Calculated properties

r2SCAN+rVV10 gives CsTe4Se2 (P1) a κL along the highest-κ direction at 300 K (r2SCAN, BTE) of 0.28 W/mK.